Computed values

According to r2SCAN, CuZnPt2Ba4Sb4 [Imm2] has a DOS within ~0.4 eV of E_F of 0.206 states/eV per atom and a highest zone-center phonon frequency of the computed cell of 181.1 1/cm. At the LDA level, GaAl3P3Sb [R3m] shows a formation energy from the elements of -0.40 eV per atom.